Computed values

* clean (100) surface of TiN, reaction C2H3O2* + H2 → AcOH + H* at a full inhibitor layer of acetic acid (bound by AcOH → C2H3O2* + ½ H2; 5.6 per nm²), supercell area of 1.78 nm²: optB88-vdW//r2SCAN+rVV10 (remark: r2SCAN+rVV10 missed its lab check on layers' densities and losses; a lower path may exist; the saddle may be that of another motion; the top comes before the co-reactant splits) activation barrier relative to the adsorbed state 1.23 eV, apparent activation energy relative to the separated reactants 1.10 eV
* non-crystalline HfO₂ with 6.7 surface OH groups per square nanometer, reaction HfCl4 → HfCl3* + Cl* at a full inhibitor layer of 1,2-ethanedithiol (bound by ethanedithiol + OH* → C2H5S2* + H2O; 3.3 per nm²), less one molecule per cell,, 1.19 nm² periodic slab, gas held at 10 Pa: transition-state theory on r2SCAN+rVV10 (remark: not checked against measurements; from a constrained structure, not a true saddle; one patch of a glass that a learned potential made; the inhibitors move aside, over an unknown barrier; the top may be a constrained point on the way into the layer; with estimated vibrations) log10 of the pre-exponential factor for the reaction from the adsorbed state in s⁻¹ at 250 °C 13.1, log10[k(250 °C)/s⁻¹] for the adsorbed precursor state reacting 8.2
* bare ruthenium(0001), reaction Hf(NMe2)4 → C8H23HfN4* + H* (by C-H scission; Hf(NMe2)4 = tetrakis(dimethylamido)hafnium) at a full inhibitor layer of p-toluidine (bound by toluidine → C7H8N* + ½ H2; 1.9 per nm²), less one molecule per cell,, 1.57 nm² periodic slab, gas held at 10 Pa: transition-state theory on rev-vdW-DF2//r2SCAN+rVV10 (remark: not checked against measurements; with estimated vibrations) log10(r_net / s⁻¹) per site at 150 °C, competing reactions neglected 4.1, log10(r_net / s⁻¹) per site at 250 °C, competing reactions neglected 4.1, log10(r_net / s⁻¹) per site at 350 °C, competing reactions neglected 4.0
* bare copper(111), tetrakis(dimethylamido)hafnium adsorbed on a full inhibitor layer of butyltrihydroxysilane (bound by Si(nBu)(OH)3 → SiC4H11O3* + ½ H2; 5.4 per nm²), supercell area of 1.48 nm²: rev-vdW-DF2//r2SCAN+rVV10 (remark: not checked against measurements; the reference layer relaxed to a lower form) molecular adsorption energy (negative if bound) -0.46 eV
* bare tungsten(110), reaction Hf(MeCp)2Me2 → C14H19Hf* + H* (by C-H scission; Hf(MeCp)2Me2 = dimethylbis(methylcyclopentadienyl)hafnium) at a full inhibitor layer of acetic acid (bound by AcOH → C2H3O2* + ½ H2; 7.4 per nm²), less one molecule per cell,, 1.48 nm² periodic slab, gas held at 10 Pa: transition-state theory on r2SCAN+rVV10 (remark: not checked against measurements; a product has no bond to the surface, and might desorb; with estimated vibrations) log10 of the backward rate constant (s⁻¹) at 250 °C -1.1
* non-crystalline SiO₂ with 4.1 surface OH groups per square nanometer, reaction CoCp(CO)2 → Co(C5H5)(CO)* + CO (CoCp(CO)2 = dicarbonyl(cyclopentadienyl)cobalt) at a full inhibitor layer of bis(dimethylamino)dimethylsilane (bound by SiMe2(NMe2)2 + H* → SiC4H12N* + C2H7N; 2.1 per nm²), supercell area of 1.45 nm²: rev-vdW-DF2//r2SCAN+rVV10 (remark: not checked against measurements; its electronic state is in doubt; one patch of a glass that a learned potential made; the slab has a lower form) apparent activation energy relative to the separated reactants 1.81 eV, activation barrier relative to the adsorbed state 2.41 eV, increase in TS energy caused by the inhibitor, relative to the uninhibited surface, each at its best site 0.40 eV